Simulation summary

MgAu$_{4}$ZnAl$_{2}$ [R-3m]
functional: r2SCAN
average Bader charge of Mg: 1.65 e
average Bader charge of Au: -1.43 e
average Bader charge of Zn: 0.64 e
average Bader charge of Al: 1.71 e